First-principles data

compound, functional, remark, result
cubic PbTe(111)/cubic Na2S(111) interface, r²SCAN+rVV10 with HSE06 band edges, -, band offset VBM(PbTe) − VBM(Na2S) 1.36 eV; band offset CBM(PbTe) − CBM(Na2S) -1.84 eV
Pm-3m Ca3BiN(110) on R-3c AlF3(10-14), r²SCAN+rVV10 with HSE06 band edges, -, band offset VBM(Ca3BiN) − VBM(AlF3) 9.09 eV; band offset CBM(Ca3BiN) − CBM(AlF3) -0.950 eV
rhombohedral InSe(0001)/α-CaF2(111) interface, r²SCAN+rVV10 with HSE06 band edges, -, band offset VBM(InSe) − VBM(CaF2) 4.01 eV; band offset CBM(InSe) − CBM(CaF2) -4.35 eV
"trigonal Sm2O2S(0001)/cubic AlP(110) interface, lattice match 4", r²SCAN+rVV10 with HSE06 band edges, 4f levels left out, band offset VBM(Sm2O2S) − VBM(AlP) -1.39 eV; band offset CBM(Sm2O2S) − CBM(AlP) 0.273 eV
cubic ZrO2(111)/chalcopyrite MgGeAs2(100) interface, r²SCAN+rVV10 with HSE06 band edges, -, band offset VBM(ZrO2) − VBM(MgGeAs2) -3.29 eV; band offset CBM(ZrO2) − CBM(MgGeAs2) 0.188 eV
"tetragonal La2O2Te(101)/cubic GaAs(111)A interface, lattice match 3", r²SCAN+rVV10 with HSE06 band edges, -, band offset VBM(La2O2Te) − VBM(GaAs) -0.758 eV; band offset CBM(La2O2Te) − CBM(GaAs) 0.554 eV
cubic BeSe(110)/orthorhombic Ca2Ga2O5(010) interface, r²SCAN+rVV10 with HSE06 band edges, -, band offset VBM(BeSe) − VBM(Ca2Ga2O5) 1.87 eV; band offset CBM(BeSe) − CBM(Ca2Ga2O5) 1.20 eV
"orthorhombic SnWO4(100)/monoclinic HfZrO4(10-2) [ferroelectric hafnia (210)] interface, lattice match 4", r²SCAN+rVV10 with HSE06 band edges, -, band offset VBM(SnWO4) − VBM(HfZrO4) 2.20 eV; band offset CBM(SnWO4) − CBM(HfZrO4) -1.75 eV
pyroxene-type BiGaO3(001)/hexagonal ZnO(11-20) interface, r²SCAN+rVV10 with HSE06 band edges, -, band offset VBM(BiGaO3) − VBM(ZnO) 0.342 eV; band offset CBM(BiGaO3) − CBM(ZnO) 0.761 eV
Fm-3m NaCl(100) on F-43m BN(100), r²SCAN+rVV10 with HSE06 band edges, -, band offset VBM(NaCl) − VBM(BN) -2.07 eV; band offset CBM(NaCl) − CBM(BN) -1.17 eV
cubic ScNiSb(110)/cubic InP(110) interface, r²SCAN+rVV10 with HSE06 band edges, -, band offset VBM(ScNiSb) − VBM(InP) 1.45 eV; band offset CBM(ScNiSb) − CBM(InP) 0.424 eV
F-43m YPtSb(110) on F-43m ZnSe(110), r²SCAN+rVV10 with HSE06 band edges, -, band offset VBM(YPtSb) − VBM(ZnSe) 1.73 eV; band offset CBM(YPtSb) − CBM(ZnSe) 0.0280 eV
tetragonal SmSF(001)/hexagonal ZnO(11-20) interface, r²SCAN+rVV10 with HSE06 band edges, 4f levels left out, band offset VBM(SmSF) − VBM(ZnO) 0.801 eV; band offset CBM(SmSF) − CBM(ZnO) 0.317 eV
tetragonal Sm2O2Te(101)/cubic Si(111) interface, r²SCAN+rVV10 with HSE06 band edges, 4f levels left out, band offset VBM(Sm2O2Te) − VBM(Si) -0.160 eV; band offset CBM(Sm2O2Te) − CBM(Si) 0.750 eV
monoclinic Ba2ZnO3(001)/cubic BaSnO3(100) interface, r²SCAN+rVV10 with HSE06 band edges, -, band offset VBM(Ba2ZnO3) − VBM(BaSnO3) 0.556 eV; band offset CBM(Ba2ZnO3) − CBM(BaSnO3) 2.44 eV
orthorhombic SrZnO2(100)/monoclinic Gd3BiO3(001) interface, r²SCAN+rVV10 with HSE06 band edges, 4f levels left out, band offset VBM(SrZnO2) − VBM(Gd3BiO3) -3.79 eV; band offset CBM(SrZnO2) − CBM(Gd3BiO3) -0.552 eV
"hexagonal YCuO2(11-20)/cubic BaZrO3(100) interface, lattice match 2", r²SCAN+rVV10 with HSE06 band edges, -, band offset VBM(YCuO2) − VBM(BaZrO3) 1.71 eV; band offset CBM(YCuO2) − CBM(BaZrO3) 0.956 eV
rhombohedral ZnPtF6(01-12)/trigonal MgCl2(0001) interface, r²SCAN+rVV10 with HSE06 band edges, -, band offset VBM(ZnPtF6) − VBM(MgCl2) -1.28 eV; band offset CBM(ZnPtF6) − CBM(MgCl2) -4.01 eV
orthorhombic RuP2(010)/monoclinic Lu2WO6(100) interface, r²SCAN+rVV10 with HSE06 band edges, -, band offset VBM(RuP2) − VBM(Lu2WO6) 3.09 eV; band offset CBM(RuP2) − CBM(Lu2WO6) -0.606 eV
P-43m Cu3TaTe4(110) on P63/mmc WSe2(0001), r²SCAN+rVV10 with HSE06 band edges, -, band offset VBM(Cu3TaTe4) − VBM(WSe2) 0.694 eV; band offset CBM(Cu3TaTe4) − CBM(WSe2) 0.912 eV
cubic RbI(100)/rhombohedral Bi2Te2S(0001) interface, r²SCAN+rVV10 with HSE06 band edges, -, band offset VBM(RbI) − VBM(Bi2Te2S) -0.763 eV; band offset CBM(RbI) − CBM(Bi2Te2S) 3.61 eV
Cmcm SnSe(010) on I4/m Ba2CaWO6(110), r²SCAN+rVV10 with HSE06 band edges, -, band offset VBM(SnSe) − VBM(Ba2CaWO6) 3.12 eV; band offset CBM(SnSe) − CBM(Ba2CaWO6) -0.639 eV
tetragonal Sr2TiO4(001)/cubic Si(100) interface, r²SCAN+rVV10 with HSE06 band edges, -, band offset VBM(Sr2TiO4) − VBM(Si) -3.29 eV; band offset CBM(Sr2TiO4) − CBM(Si) -0.867 eV
trigonal La2O2Se(01-11)/tetragonal Sr2TiO4(001) interface, r²SCAN+rVV10 with HSE06 band edges, -, band offset VBM(La2O2Se) − VBM(Sr2TiO4) 1.07 eV; band offset CBM(La2O2Se) − CBM(Sr2TiO4) 0.795 eV
orthorhombic NaAlF4(010)/cubic PbSe(110) interface, r²SCAN+rVV10 with HSE06 band edges, -, band offset VBM(NaAlF4) − VBM(PbSe) -5.43 eV; band offset CBM(NaAlF4) − CBM(PbSe) 3.56 eV
β-BeO2H2(001)/orthorhombic Ba2PdF6(100) interface, r²SCAN+rVV10 with HSE06 band edges, -, band offset VBM(BeO2H2) − VBM(Ba2PdF6) -0.768 eV; band offset CBM(BeO2H2) − CBM(Ba2PdF6) 2.81 eV
orthorhombic LiC(011)/cubic GaSb(110) interface, r²SCAN+rVV10 with HSE06 band edges, -, band offset VBM(LiC) − VBM(GaSb) -3.12 eV; band offset CBM(LiC) − CBM(GaSb) 0.908 eV
rhombohedral CaCN2(01-12)/cubic ZnSe(100) interface, r²SCAN+rVV10 with HSE06 band edges, -, band offset VBM(CaCN2) − VBM(ZnSe) -1.09 eV; band offset CBM(CaCN2) − CBM(ZnSe) 1.42 eV
"tetragonal Tb2O2Te(101)/cubic Si(100) interface, lattice match 4", r²SCAN+rVV10 with HSE06 band edges, 4f levels left out, band offset VBM(Tb2O2Te) − VBM(Si) -0.846 eV; band offset CBM(Tb2O2Te) − CBM(Si) -0.197 eV
hexagonal MoTe2(0001)/hexagonal GaS(0001) interface, r²SCAN+rVV10 with HSE06 band edges, -, band offset VBM(MoTe2) − VBM(GaS) 0.966 eV; band offset CBM(MoTe2) − CBM(GaS) -0.103 eV
Immm Li2PdO2(001) on C2/m As2Te3(100), r²SCAN+rVV10 with HSE06 band edges, -, band offset VBM(Li2PdO2) − VBM(As2Te3) -0.543 eV; band offset CBM(Li2PdO2) − CBM(As2Te3) 2.04 eV
cubic PtP2(110)/orthorhombic AlInN2(100) [wurtzite (11-20)] interface, r²SCAN+rVV10 with HSE06 band edges, -, band offset VBM(PtP2) − VBM(AlInN2) 0.793 eV; band offset CBM(PtP2) − CBM(AlInN2) 0.0351 eV